Ta7W in Cmmm, #65 (under uniaxial strain of -2% in the [100] direction) was studied in EAM (force field), where its energy relative to the unstrained cell equals 3.283 meV/atom and its uniaxial stress, positive in tension equals -2.903 GPa.

Within GGA-PBEsol, Mn3N in P-6m2, #187 is found to have a lattice constant a of 2.556 Å, a lattice constant c of 6.328 Å, a density of 8.294 g/cm³ and a mean distance to the nearest neighbour of 2.053 Å.

CrCoPt2 in P4/mmm (+3% biaxial strain in the (001) plane) was studied in MGGAC, where its density of states within about 0.2 eV of the Fermi level equals 1.079 states/eV per atom, its mean Fermi velocity equals 2.845 10⁵ m/s, its spin polarisation near the Fermi level equals -23.82 % and its largest spin moment on one atom equals 3.122 μB.

C22F14 in P2_1/c, #14 ((010) biaxial strain, ε_∥ = -3%, ε_⊥ = 0) was studied in r2SCAN+rVV10, where its hole mass (harmonic mean over directions) equals 1.392 m_e.

Ta2TiSi2C5 in P3m1 (P3m1 order with 30% unlike pairs) was studied in OFR2, where its computed band gap equals 0.00 eV.

Within HISS, BaSrHfS4 in Cmcm (remark: doubtful: it includes the strain energy of another functional's geometry) is found to have an energy relative to the I4mm order of 0.775 meV/atom.

Within EV93, CS2 in Pbcn (at 6 GPa) is found to have a hole mass (harmonic mean over directions) of 0.706 m_e.

Within SevenNet-0 (machine-learned potential), AgCu7 in P-6m2, #187 is found to have an elastic constant C44 of 5.86 GPa and a Poisson's ratio (Hill average) of 0.417.

Within r²SCAN, Zr4Pt2NiPd in P1, #1 (P1 atomic arrangement with 56% mixed pairs) is found to have a density of states within about 0.4 eV of the Fermi level of 0.748 states/eV per atom and an energy relative to the Pm order of -2.223 meV/atom.

Sn3Br4I2 in P-3m1, #164 (under biaxial strain of -2% in the (0001) plane) was studied in DFT-LDA, where its mean electron mass equals 0.47 m_e.

TaMo3Se6Te2 in P3m1, #156 was studied in mBEEF, where its net moment equals 0.06 μB/atom.

Within rVV10, Ag2MnGeS4 in I-4, #82 (spiral order, spins rotating in 120° steps) is found to have a net moment of 0.00 μB/atom.

gamma′-Co4N (uniaxially strained by +2% along [001], zero transverse strain) was studied in SevenNet-l3i5 (machine-learned potential), where its energy relative to the unstrained cell equals 3.358 meV/atom and its uniaxial stress, positive in tension equals 5.171 GPa.

Within r²SCAN, V3Ta4 in R-3, #148 (cell parameters taken from V3Mo4) is found to have a computed band gap of 0.00 eV.

Re5In in Cmmm, #65 was studied in GGA-PBEsol, where its density equals 18.90 g/cm³, its mean distance to the nearest neighbour equals 2.690 Å, its lattice constant a equals 3.973 Å, its lattice constant b equals 11.57 Å, its lattice constant c equals 3.998 Å and its mean distance from the In site to its 12 nearest neighbours equals 2.830 Å.

Within HSE, Ag4CdHgSn2S4Se4 in P1, #1 (at 3 gigapascals) is found to have a lattice constant a of 7.258 Å, a lattice constant b of 7.293 Å, a lattice constant c of 8.169 Å, a density of 5.896 g/cm³, a mean distance to the nearest neighbour of 2.469 Å and a shortest distance from Sn to its first shell of neighbours of 2.394 Å.